formula & symmetry & case & method & remark & typical Y–Y NN distance [Å] & typical separation of Y from its nearest Al neighbour [Å] & typical Al–Al NN distance [Å] \\
\hline
Al3Y & P63/mmc & randomly placed Y vacancies, 6.2 per 100 lattice sites, or 25% of the Y sites & DFT-PBEsol & a cell changed shape, which a film might not allow & 4.03 & 2.96 & 2.73 \\